Computed values

gaseous IrH(PF3), name: hydrido(trifluorophosphine)iridium | CCSD(T)//ωB97X-D3(BJ) (remark: not checked against measurements; includes a large, rough spin-orbit shift) | EA_ad: 2.14 eV
free-standing ZrO2 slab (parent phase: non-polar orthorhombic Pbcn, orientation: (011), cation layers: 8), Miller indices referred to a 5.0 × 5.6 × 5.2 Å cell, 3 H2O adsorbed per 38 Å² surface cell on each side | r2SCAN+rVV10 (remark: the same calculation in HSE06 missed its lab check; the Pbcn crystal isn't quite a minimum; sensitive to the arrangement of H; the k-mesh can miss a band edge) | bulk-referenced ionization potential on the side with the higher vacuum level: 6.88 eV | bulk-referenced ionization potential on the side with the lower vacuum level: 6.35 eV
Ti-doped tetragonal ZrO2 (P42/nmc) with 6.25% of the cation sites substituted, on a (001) polar-phase template at +1% epitaxial strain, in its own energetically favored orientation, one Zr30Ti2O64 quasirandom configuration | DFT-LDA (remark: not checked against measurements; the tetragonal cell is distorted, and is tetragonal only on average) | shortest cell edge in the pseudocubic setting: 5.000 Å | median of the three pseudocubic lattice parameters: 5.045 Å | largest of the three pseudocubic cell lengths: 5.253 Å
InGaZnO4 (amorphous, quench rate = 3 K/ps), O atom (bonded to 1 In, 1 Ga and 1 Zn; 2.93 Å from the defect) at an O vacancy holding one H (charge +1; as H on metal; the missing O was bonded to 1 In, 1 Ga and 2 Zn; nearest metals Zn at 1.8 Å, In at 2.2 Å, Zn at 2.3 Å, Zn at 3.0 Å and Ga at 3.1 Å) | HSE06 on r2SCAN geometries (remark: such values missed their lab check; a learned potential made the glass) | nuclear quadrupole coupling constant C_Q of ¹⁷O: 5.81 MHz
In(C2H8N2)(OH)(H2O)3²⁺ (aq), octahedral, singlet, ligand bound by 2 amine N; ligand, in any protonation state: ethylenediamine | B3LYP-D4/C-PCM with no outer waters | O–H bond length for the most positively charged H: 0.973 Å | E_ZPE: 526.9 kJ mol⁻¹ | ligancy of In: 6
grain-boundary O in bcc W, S3 (111)[1-10] symmetric tilt boundary, Γ = 1/0.70 atoms/nm² | DFT (r2SCAN) (remark: not checked against measurements) | segregation energy of the interstitial solute to the free surface, referenced to an interstitial site in bulk W, most favourable site on either fracture surface (negative favours segregation): -4.45 eV
the reaction AlH(dmap)* → AlH* + dmap* on Al-terminated θ-CuAl2(001), dmap: 1-dimethylamino-2-propoxide | rev-vdW-DF2 (remark: this method missed its lab check; DFT didn't follow the whole path) | forward barrier E_a,fwd, referenced to the adsorbed reactant: 1.18 eV
amorphous SiN:H containing 20 at.% hydrogen (modeled as Si44N62H26), one He atom, min.-energy site, 1 cell, d(center–nearest atom) = 2.11 Å in pristine glass, min. contact d(He···H) = 2.13 Å | rev-vdW-DF2 on r2SCAN+rVV10 geometries (remark: not checked against measurements; the glass is a bond-switching model) | gas insertion energy E_ins (w.r.t. the free gas, negative for binding): 0.07 eV
Si-N bond-breaking reaction in wet etching of silicon nitride (modeled as a Si(NHSiH3)2F-NHSiH3 cluster) by aqueous OH⁻ with N(CH3)4⁺, associative route in 1 M pre-associated etchant with 3 extra explicit solvent waters | ωB97M-V/SMD//B3LYP-D4 (remark: this method missed its lab check) | electronic energy change from the isolated reactants to the product complex: -106.9 kJ mol⁻¹
non-crystalline In–Ga–Zn oxide with [In]:[Ga]:[Zn] = 4:2:3, In atom (neighbours O at 2.08, 2.13, 2.14, 2.16 and 2.18 Å; nearest metal In at 3.24 Å; 2.47 Å from the defect) at an O vacancy (charge +2; the missing O was bonded to 1 In, 1 Ga and 2 Zn; nearest metals Zn at 2.1 Å, In at 2.5 Å, Ga at 2.6 Å, Zn at 2.7 Å and Zn at 3.5 Å) | DFT (r2SCAN) (remark: such values missed their lab check, which had only other elements; a learned potential made the glass; includes a lasting rearrangement of the glass) | ¹¹⁵In quadrupolar coupling constant C_Q: 240 MHz | electric-field-gradient (EFG) asymmetry η: 0.34
Pd at the bcc Mo Σ5 (210)[001] symmetric tilt GB, on a Mo site at a distance of 1.0 Å from the grain boundary plane, 1 solute atom per 0.89 nm² of boundary | DFT (r2SCAN) (remark: this method missed its lab check) | segregation energy from substitutional solution in bulk molybdenum (negative when the solute is bound): -0.96 eV
gas-phase reaction e + MoF2(OH) → MoF(OH) + F⁺ + 2e | B2GP-PLYP-D3(BJ)//ωB97X-D3(BJ) (remark: not checked against measurements) | thermochemical onset at 0 K: 22.86 eV
α-cristobalite SiO2(101) with 4.9 single silanols per nm², band of the bend of OH bonded to Si (mixed with the Si-O stretch of OH bonded to Si; motion of the slab's own bonds; 4 modes per cell) at the reacting site before the step O-H* + SiMe2(NMe2)2 → O-SiMe2(NMe2)* + HNMe2, 1.6 nm² cell | rev-vdW-DF2 (remark: such values missed their lab check in r2SCAN+rVV10) | ω_harm (intensity-weighted mean): 954 cm⁻¹
clean ruthenium (0001) surface, reaction Ru(dmbd)(CO)3 → Ru(dmbd)(CO)2* + CO* (Ru(dmbd)(CO)3 = tricarbonyl(2,3-dimethylbutadiene)ruthenium) at a full inhibitor layer of aniline (bound by aniline → C6H6N* + ½ H2; 1.9 per nm²), less one molecule per cell,, 1.57 nm² supercell, gas pressure 10 Pa | transition-state theory on r2SCAN+rVV10 (remark: not checked against measurements; an upper limit; with estimated vibrations) | common logarithm of the net per-site reaction rate in s⁻¹ at 150 °C, competition from other reactions ignored: 4.2 | common logarithm of the net per-site reaction rate in s⁻¹ at 250 °C, competition from other reactions ignored: 4.1 | common logarithm of the net per-site reaction rate in s⁻¹ at 350 °C, competition from other reactions ignored: 4.1
fully strained Al0.25Ga0.75N epilayer on GaN(0001), Ga atom (bonded to 1 H at 1.83 Å and 4 N at 1.99 to 2.02 Å; bonded to the added H; 1.6 Å into the Al0.25Ga0.75N from the interface at the Ga face (0001) of GaN) at interstitial H (charge -1; 2.3 Å into the Al0.25Ga0.75N from the interface at the Ga face (0001) of GaN) in a stack | PBEsol ΔSCF on HSE06 geometries (remark: atoms' shifts narrowly missed their lab check; one small model of the interface; the alloy is an ordered stand-in; includes this model's interface dipole) | Ga 2p binding energy minus its average over interior sites of the GaN without the defect: -0.58 eV | Ga 2p initial-state shift with respect to the average binding energy in the interior of the GaN without the defect: -0.61 eV | Ga 2p core-level shift due to final-state screening, measured from the interior average of the GaN with the defect absent: 0.03 eV
amorphous In-Ga-Zn oxide (In:Ga:Zn = 3:1:2), O atom (bonded to 3 In and 1 Ga at 1.84 to 2.53 Å), defect-free, quenched sample 3 | DFT (r2SCAN) (remark: such values missed their lab check; a learned potential made the glass) | nuclear quadrupole coupling constant C_Q of ¹⁷O: -3.05 MHz | electric-field-gradient (EFG) asymmetry η: 0.84